compound  method  remark  result  expt.
monolayer WS2 stacked on monolayer PdS2  HSE06 with r2SCAN's spin-orbit shift  -  calculated energy gap of the bottom layer 2.21 eV; calculated energy gap of the top layer 2.04 eV  -
Bi2Se3O10(11-1) [C2/c]/AlSb(110) [F-43m]  r2SCAN+rVV10  -  W_sep 0.668 J/m²; shortest interfacial contact distance 1.80 Å; interface dipole Δ 0.414 eV  -
GaN–InGaN (In fraction 0.25) heterointerface (substrate: In0.25Ga0.75N(0001))  HSE06 + SOC  -  conduction band offset (second layer relative to the first layer) -0.497 eV; calculated energy gap of the first layer 2.83 eV; calculated energy gap of the second layer 2.26 eV  -
TmAu(110) [Pm-3m]/CuBr(110) [F-43m] interface  r2SCAN+rVV10 with HSE06 band edges  this method failed a lab check: a barrier's change between two metals on one substrate; 4f levels left out  electron injection barrier 0.881 eV; hole injection barrier 1.31 eV  -
P6/mmm NdGa2(0001) on Cmcm Y3Ge4(001)  r2SCAN+rVV10  -  W_sep 2.15 J/m²; shortest interfacial contact distance 2.84 Å; contact potential difference Φ(film) − Φ(substrate) -1.05 eV  -
interface between Au(001) and SnO2(110)  r2SCAN+rVV10 with HSE06 band edges  -  electron injection barrier 0.0261 eV  Au on SnO2: Schottky barrier for electrons 0.98 eV (298 K, photoresponse)
TiN(100) [Fm-3m]/GaO2H(100) [Pnma]  r2SCAN+rVV10  -  shortest interfacial contact distance 2.23 Å; interface dipole Δ -0.593 eV  -
PtS2(0001) [P-3m1]/Te(10-10) [P3_121]  r2SCAN+rVV10  -  W_sep 0.291 J/m²; shortest interfacial contact distance 3.22 Å; interface dipole Δ 0.319 eV  -
TiGe2(010) [Fddd]/Ir2P(111) [Fm-3m]  r2SCAN+rVV10  -  W_sep 3.06 J/m²; shortest interfacial contact distance 2.39 Å; contact potential difference Φ(film) − Φ(substrate) -0.441 eV  -
Cm AlGa3N4(010) [wurtzite (11-20)] on R-3c Ga2O3(01-12)  r2SCAN+rVV10  -  W_sep 3.24 J/m²; shortest interfacial contact distance 1.82 Å; interface dipole Δ -0.378 eV  -
TiSi3/a-HfO2  DFT-r2SCAN  a learned potential made the glass  work function of the metal surface exposed by separating the interface 4.32 eV; work of separation W_sep without relaxation 1.82 J/m²  -
PrCd(110) [Pm-3m]/K2MgH4(001) [I4/mmm]  r2SCAN+rVV10  -  shortest interfacial contact distance 2.34 Å; interface dipole Δ 2.31 eV  -
As(0001)/1L-α-In2Se3 (tetrahedral In down) junction  r2SCAN+rVV10 with HSE06 band edges  this method failed a lab check: a barrier's change between two contacts, against spectra  electron injection barrier 0.716 eV; hole injection barrier 0.821 eV  -
Fm-3m ScSb(100) on R-3m RbDyS2(0001)  r2SCAN+rVV10 with HSE06 band edges  this method failed a lab check: a barrier's change between two metals on one substrate; 4f levels left out  electron injection barrier 2.88 eV; hole injection barrier 0.264 eV  -
Fd-3m YNi2(100) on P4132 Mo3Al2C(100)  r2SCAN+rVV10  -  W_sep 4.06 J/m²; shortest interfacial contact distance 1.97 Å; contact potential difference Φ(film) − Φ(substrate) -0.366 eV  -
Pt(100) [Fm-3m]/BaHCl(001) [P4/nmm]  r2SCAN+rVV10  -  shortest interfacial contact distance 2.45 Å; interface dipole Δ 1.27 eV  -
interface between CuPd(110) and Hf-ended SrHfO3(010)  r2SCAN+rVV10  -  interface distance d_int 2.09 Å  -
YNiBi(110) [F-43m]/Si(110) [Fd-3m] heterojunction  r2SCAN+rVV10 with HSE06 band edges  -  valence band offset (film relative to the substrate) 0.367 eV; conduction band offset (film relative to the substrate) -0.529 eV  -
R-3m NaYS2(10-14) on F-43m ZnTe(110)  r2SCAN+rVV10  -  W_sep 0.286 J/m²; shortest interfacial contact distance 2.37 Å; interface dipole Δ -0.669 eV  -
NdTe(100) [Fm-3m]/HfTe3(001) [P2_1/m]  r2SCAN+rVV10  -  W_sep 0.969 J/m²; shortest interfacial contact distance 3.10 Å; contact potential difference Φ(film) − Φ(substrate) -1.69 eV  -
amorphous SiO2/HfO2 interface modified by an oxide layer of 75 at.% Ag and 25 at.% Li on a cation basis  DFT-r2SCAN  a learned potential made the glass  threshold-voltage change (ΔV_TH) -1.07 V; added thickness 1.72 Å; ΔE per cation vs. crystalline oxide -0.175 eV  -
GaSb(110) [F-43m]/CaPtO3(110) [Cmcm]  r2SCAN+rVV10  -  W_sep 1.97 J/m²; shortest interfacial contact distance 1.85 Å; interface dipole Δ -0.787 eV  -
InGaO3(10-10) [P6_3/mmc]/WSe2(0001) [P6_3/mmc] heterojunction, coincidence cell 2  r2SCAN+rVV10 with HSE06 band edges  -  valence band offset (film relative to the substrate) -1.73 eV; conduction band offset (film relative to the substrate) 0.147 eV  -
InSb(110) [F-43m]/MgAl2O4(110) [Fd-3m] heterojunction  r2SCAN+rVV10 with HSE06 band edges  -  valence band offset (film relative to the substrate) 3.47 eV; conduction band offset (film relative to the substrate) -3.71 eV  -